r2SCAN+U gives 6H-perovskite Ba3NiRu2O9 (evaluated at temperature T = 300 K) a lattice thermal conductivity along the a axis of 3.9 W m⁻¹ K⁻¹, a lattice thermal conductivity along [010] of 3.9 W m⁻¹ K⁻¹ and a c-axis lattice thermal conductivity of 3.6 W m⁻¹ K⁻¹.

r2SCAN+rVV10 gives Nb3Te4 (#176) (evaluated at temperature T = 600 K) (remark: metallic, and in good metals electrons carry most of the heat; by r2SCAN, their part is 1.6 W/(m K) at 300 K; the lattice part leaves out scattering by electrons, so may be too high) a lattice thermal conductivity κL of 1.6 W m⁻¹ K⁻¹, a lattice thermal conductivity κ_pure of isotopically pure material of 1.6 W m⁻¹ K⁻¹, a κ_lat (grain size 100 nm) of 1.2 W m⁻¹ K⁻¹, a phonon thermal diffusivity Dph of 1.0 mm²/s, an isochoric volumetric heat capacity of 1.57 MJ/(m³ K) and a Cv-weighted anharmonic phonon linewidth as % of frequency of 2.9.